{"compound": "MgGaAlSnAs4", "space_group": "I-4", "method": "r2SCAN+rVV10", "density [g/cm³]": 4.51, "energy above competing phases [meV/atom]": 16, "cohesive energy [eV/atom]": 3.48}
{"compound": "VMn7C2 (vanadium manganese carbide)", "space_group": "P4/mmm", "method": "r2SCAN", "largest atomic moment [μB]": 4.31, "magnetisation [T]": 0.82, "size of the spin polarisation at Fermi level [%]": 2}
{"compound": "NiAuO2(NO3)", "space_group": "Cmme", "method": "r2SCAN+rVV10", "theoretical band gap [eV]": 0.5}
{"compound": "ZnCo2MnO4 (zinc cobalt manganese oxide)", "space_group": "I-42m", "method": "r2SCAN+U", "volume [Å³ per atom]": 12}
{"compound": "sederholmite (NiSe)", "method": "r2SCAN+rVV10", "net magnetic moment [μB per atom]": 0.0}
{"compound": "Mn2VO6 (manganese vanadium oxide)", "space_group": "P4_2/mnm", "method": "r2SCAN+U", "density [g/cm³]": 4.99, "energy above competing phases [meV/atom]": 16}
{"compound": "Ba6Ni3O10 (barium nickel oxide)", "space_group": "Imm2", "method": "r2SCAN", "formation energy [eV per atom]": -2.2}
{"compound": "HfGe3", "space_group": "I4/mmm", "method": "r2SCAN", "theoretical band gap [eV]": 0.0}
{"compound": "CuSc3O6 (copper scandium oxide)", "space_group": "Pbam", "method": "r2SCAN", "density [g/cm³]": 4.29, "energy above competing phases [meV/atom]": 37, "cohesive energy [eV/atom]": 6.31}
{"compound": "CuFeIn2O5 (copper iron indium oxide)", "space_group": "P-6m2", "method": "r2SCAN+U", "gain of a spin spiral over the lowest collinear order [meV per magnetic atom]": 13.3, "twist of the spin spiral [° per nm]": 737, "period of the spin spiral [Å]": 5, "angle from collinear of the spiral's nearest spins that turn [°]": 60}
{"compound": "Ta2Os2Mg3K7O12F9", "space_group": "P4/nmm", "method": "r2SCAN+rVV10", "lead of parallel spins over the best other order [meV per magnetic atom]": -173}
{"compound": "bixbyite Ti2O3", "space_group": "Ia-3", "method": "r2SCAN+U", "net magnetic moment [μB per atom]": 0.4}